Calculated properties

1. h-scandium(III) nitride(112̄0) (No. 194), d_slab = 5.5 Å: PBE surface energy γ 1.4 J/m²
2. intermetallic TiRu₂Cu(110) (No. 123), d_slab = 4.3 Å: PW91 (remark: doubtful: it includes the strain energy of another functional's geometry) surface energy γ 1.7 J/m²